DFT results

| formula | space group | theory | remark | ΔH$_{f}$ [eV atom⁻¹] |
|---|---|---|---|---|
| ZrCuAuZn | No. 216 | r2SCAN meta-GGA | - | -0.37 |
| Mg4SiSn | P4/mmm | GGA-PBEsol | - | -0.17 |
| Ca$_{2}$Au$_{4}$ZnGaIn$_{2}$ | No. 21 | GGA-PBEsol | - | -0.49 |
| Ti$_{5}$Ru | No. 65 | SOGGA | - | -0.24 |
| MgPd2Al | Fm-3m | r2SCAN meta-GGA | - | -0.84 |
| PdGeTe$_{4}$ | No. 10 | DFT-LDA | - | -0.15 |
| ordered Cd$_{0.75}$Hg$_{0.25}$Se$_{0.25}$Te$_{0.75}$ | No. 38 | r2SCAN meta-GGA | - | -0.35 |
| Lu$_{2}$HfO$_{5}$ | No. 15 | SevenNet-0 (machine-learned potential) | - | -3.65 |
| TiTaNb$_{2}$Mo$_{4}$ | No. 166 | r2SCAN+rVV10 | doubtful: it includes the strain energy of another functional's geometry | -0.11 |
| ordered Cs$_{0.25}$Rb$_{0.75}$CaAs$_{0.5}$Sb$_{0.5}$ | No. 107 | SevenNet-0+D3(BJ) (machine-learned potential) | - | -0.80 |
| Mo$_{3}$HfCN$_{3}$ | No. 99 | MACE-MPA-0 (machine-learned potential) | - | -0.57 |
| Cs$_{2}$PbCl$_{2}$At$_{2}$ | No. 139 | MS2 | doubtful: it includes the strain energy of another functional's geometry | -1.48 |
| NbPt$_{3}$ | No. 221 | r2SCAN meta-GGA | - | -0.56 |
| HgSnF6 | R-3 | DFT-LDA | - | -2.28 |
| CuGaI4 | I-4 | PET-OMat-S+D3(BJ) (machine-learned potential) | - | -0.66 |
| VBiO$_{5}$ | No. 15 | BLYP | doubtful: it includes the strain energy of another functional's geometry | -1.54 |
| NbNiCuAl | No. 216 | HSE06 hybrid DFT | - | -0.29 |
| Fr$_{2}$CuCl$_{5}$ | No. 123 | HSE06 hybrid DFT | - | -1.22 |
| dibismuth tetroxide (BiO$_{2}$) | No. 15 | BEEF-vdW | - | -1.07 |
| MgCd3SeSTe2 | Pm | r2SCAN meta-GGA | - | -0.81 |
| ordered ScAl$_{0.5}$Ga$_{0.5}$ | No. 225 | MS2 | - | -0.52 |
| W$_{3}$Ag | No. 71 | PET-OMat-S (machine-learned potential) | - | 0.56 |
| SnBr$_{2}$I$_{2}$ | No. 15 | DFT-LDA | - | -0.82 |
| TaWCN | No. 25 | PET-OMat-S (machine-learned potential) | - | -0.66 |